Compound  Symmetry  System  Theory  Result
V₄Si  P2₁3  -  r2SCAN  net magnetization 0.00 μB per atom
Sc₂GaB₂  Pmmm  -  r2SCAN  density 4.48 g/cm^3; energy relative to competing phases 27 meV atom⁻¹; cohesive energy (E_coh) 5.44 eV per atom; density of states at the Fermi energy 0.32 per eV per atom
Sb2Te2S  R-3m  start: r²SCAN  G0W0's levels and their symmetry (from r²SCAN, with HSE06's spin-orbit coupling)  G₀W₀ margin of the topological class 0.01 eV; E_inv (G0W0, negative for inverted bands) -0.01 eV
CuMgNiCoSe4  P21/m  -  r²SCAN+rVV10  V/N 17.6 Å³/atom
LiInSe₂ (lithium indium diselenide)  Pmc2₁  -  r²SCAN+rVV10  B0 36 GPa
NiFeGaO4  Imma  -  r²SCAN+U  largest atom-resolved magnetic moment 3.78 μ_B; magnetization 0.49 T; energy by which FM order is favored over the best competing order -111 meV per magnetic atom
Co₁₈Ni₈Sn  Im3̄m  -  r2SCAN  heat of formation 0.06 eV per atom
GaV₂O₄  C2/c  -  r²SCAN+U  V/N 10.6 Å³/atom
NaSr5Ni5O15  P1  -  r²SCAN+U  density 5.19 g/cm^3
RuTaO5  P2/c  -  r²SCAN+rVV10  V/N 11.1 Å³/atom
V₄MnCo₃(211) surface  Im3̄m  -  r2SCAN  surface energy per unit area 2.95 J/m^2
Cu₃WO₅  C2/m  -  r²SCAN+U  largest atom-resolved magnetic moment 0.52 μ_B; magnetization 0.00 T; energy by which FM order is favored over the best competing order -33 meV per magnetic atom
Co₂SiPN₄  I4̄  -  r2SCAN  shear modulus μ 106 GPa; Young's modulus of elasticity 274 GPa
ScRu₃Ge  P2₁/m  -  r2SCAN  V/N 15.2 Å³/atom
Tl3PbNi4O14  R-3m  double counting: following, bands: r2scan, kelvin: 600  r²SCAN+DMFT at 600 K  proportion of states on the magnetic ions at the poorer edge of the DMFT band gap, defined as 0 if the gap is absent or set by a broad band 0.00 %
BaIrTe₃  P2₁/c  -  r2SCAN  density 7.03 g/cm^3; energy relative to competing phases 132 meV atom⁻¹; cohesive energy (E_coh) 4.12 eV per atom; density of states at the Fermi energy 0.55 per eV per atom
Mg2GeS4  Pnma  -  r2SCAN  shear modulus μ 32 GPa; Young's modulus of elasticity 81 GPa
SnTaO₄  I4̄2m  -  r²SCAN+rVV10  V/N 14.0 Å³/atom
AgCuPdO₂  C2/m  -  r2SCAN  V/N 12.8 Å³/atom
VMo₂MnB₈  R3m  -  PBEsol  shear modulus μ 224 GPa; Young's modulus of elasticity 538 GPa
AcScHfO₅  Fdd2  -  r2SCAN  net magnetization 0.00 μB per atom
Fe3CrO8  Cmmm  -  r2SCAN  density 5.01 g/cm^3; energy relative to competing phases 78 meV atom⁻¹; cohesive energy (E_coh) 4.90 eV per atom; density of states at the Fermi energy 0.32 per eV per atom
VTe  P4/nmm  (001) surface  r²SCAN+rVV10  E_vac − E_VBM 4.98 eV
NbGe  P2₁3  -  r2SCAN  heat of formation -0.39 eV per atom
Bi₂SnSe₄  R3̄m  -  r²SCAN+rVV10  density 7.11 g/cm^3; energy relative to competing phases 10 meV atom⁻¹; cohesive energy (E_coh) 3.21 eV per atom
Li₅Cd₄Al₂VS₁₂  P2  -  HSE06  calculated lowest direct bandgap 1.91 eV
YAl(BO₃)₂  Ibam  -  r²SCAN+rVV10  density 3.62 g/cm^3; cohesive energy (E_coh) 6.93 eV per atom
Mg₂MnWN₄  P6₃/mmc  -  r2SCAN  heat of formation -0.96 eV per atom
ThHf₂Fe₉  P6₃/mmc  -  r2SCAN  net magnetization 1.55 μB per atom
Ti₂SeS₂  I4/mmm  -  r²SCAN+rVV10  V/N 18.6 Å³/atom
VB₂O₄  C2/c  -  r²SCAN+U  shear modulus μ 132 GPa; Young's modulus of elasticity 325 GPa
YVO₄ (yttrium orthovanadate)  P2₁/c  (110) surface  r2SCAN  surface energy per unit area 0.52 J/m^2